Simulation summary

Q: What does PBE give for HfO2 [P42/nmc] (remark: doubtful: it includes the strain energy of another functional's geometry)?
A: The energy relative to the Pca21 phase is 27.27 meV/atom.

Q: What does SevenNet-0 (machine-learned potential) give for monoclinic ZrO2 [P21/c]?
A: The energy relative to the Pca21 phase is -23.12 meV/atom.

Task: estimate the SCAN result for ZrSe2 [P63/mmc] (remark: doubtful: it includes the strain energy of another functional's geometry).
Answer: energy relative to the Pca21 phase 33.22 meV/atom